First-principles data

DFT-LDA run on TiTaAl (No. 194), (101̄0) slab, 15.8 Å film finished: work function = 3.73 eV
r2SCAN meta-GGA run on TaRh₂ (No. 63), (001) slab, 7.8 Å film finished: work function = 4.64 eV